First-principles data

* K2 N4 Zn1 (No. 55): r2SCAN+rVV10 B0 24 GPa
* Ag1 B3 O5 (No. 33): r2SCAN B0 112 GPa